derived from r²SCAN and from AFQMC on cohesion (with the RPA's size correction) predicts that chalcopyrite ZnSiAs<sub>2</sub> in I-42d, #122 has a volume-normalised AFQMC cohesive energy of 0.1524 eV/Å³.
DFT (r2SCAN) predicts that ThAgPO in P4/nmm, #129 has a theoretical electronic band gap of 0.18 eV.
DFT (r2SCAN) predicts that Fe<sub>5</sub>Si<sub>2</sub>B in I4/mcm, #140 has an atomic volume of 10.5 Å^3/atom.
DFT (r2SCAN) gives the (011) surface of Cs2S2 in Immm an ionization potential (IP) of 2.95 eV.
DFT (r2SCAN) predicts that O3-NaScO2 in R-3m has a theoretical electronic band gap of 4.59 eV.
DFT (r2SCAN) gives the (105) surface of ordered Na<sub>0.8</sub>Li<sub>0.2</sub>F in Immm, #71 a surface energy per unit area of 0.35 J m-2.
DFT (r2SCAN) gives Mn6NiPdN2 in P4/mmm a shear modulus μ of 80 GPa and a tensile modulus of 201 GPa.
DFT (r2SCAN) predicts that HgIn<sub>2</sub>Te<sub>2</sub> in Ibam, #72 has a ρ of 6.64 g/cc, an energy relative to competing phases of 278 meV atom⁻¹, a cohesive energy E<sub>c</sub> of 2.07 eV per atom and a N(E<sub>F</sub>) of 0.16 per eV per atom.
Experiment gives CrAlGe (TiSi2 type, Fddd) a saturation moment per atom of 0.137 μB (5 K, spontaneous moment). DFT (r2SCAN) predicts that CrAlGe in F222, #22 has a magnetic moment of 0.18 μB/atom.
PBEsol+DMFT at 600 K with a fixed double counting, paramagnetic gives CoPd<sub>8</sub> in I4/mmm, #139 a DMFT-calculated electronic gap of the paramagnet of 0.0 eV, a largest DMFT instantaneous local moment m<sub>inst</sub> along the spin quantisation axis of 2.08 μ_B and a largest long-lived local moment of the paramagnet along a single axis from dynamical mean-field theory of 1.97 μ_B.
r²SCAN+rVV10 gives TlInSe<sub>2</sub> in R-3m, #166 a magnetic moment of 0.00 μB/atom.
r²SCAN+rVV10 gives SbTeBr in Pnma, #62 a B<sub>0</sub> of 21 GPa.
DFT-PBEsol predicts that La3Co2Ga3 in C2/m has a shear modulus μ of 34 GPa and a tensile modulus of 88 GPa.
r²SCAN+rVV10 gives BaZn(CO<sub>3</sub>)<sub>2</sub> in R3, #146 an atomic volume of 12.1 Å^3/atom.
r²SCAN+D4 gives the (310) surface of P in C2/m a surface energy per unit area of 0.13 J m-2.
r²SCAN, by a search for non-collinear orders predicts that YRuO<sub>3</sub> in Pnma, #62 has a total magnetization from a noncollinear calculation of 0.00 μB per formula unit.
AFQMC on cohesion (against r²SCAN+rVV10) gives Ag2CdBr4 in Cmmm an AFQMC correction to the cohesive energy of -0.12 eV per atom.
When As2Se3 (phase not stated) is measured, the cohesive energy is 2.93 eV per atom (heats of formation). diffusion Monte Carlo on cohesion (with LDA's fixed nodes) gives monoclinic As<sub>2</sub>Se<sub>3</sub> in P2<sub>1</sub>/c, #14 an atomisation energy per atom calculated with diffusion QMC of 2.81 eV per atom.
r²SCAN+rVV10 predicts that Mg3Ga2Se6 in R3 has a B<sub>0</sub> of 37 GPa.
DFT (r2SCAN) gives Nb4GaC3 in P63/mmc a ρ of 7.69 g/cc, an energy relative to competing phases of -12 meV atom⁻¹, a cohesive energy E<sub>c</sub> of 7.09 eV per atom and a N(E<sub>F</sub>) of 0.28 per eV per atom.
DFT (r2SCAN) gives ScHf2N3 in P-3m1 a B<sub>0</sub> of 256 GPa.
rev-vdW-DF2 gives BiScSe3 in P21/m a magnetic moment of 0.00 μB/atom.
r²SCAN+U gives Ti<sub>5</sub>Nb<sub>2</sub>O<sub>14</sub> in Cmm2, #35 a ρ of 4.68 g/cc and an energy relative to competing phases of 6 meV atom⁻¹.
DFT (r2SCAN) predicts that TiNiPt<sub>6</sub> in P4/mmm, #123 has a ΔE<sub>f</sub> of -0.54 eV per atom.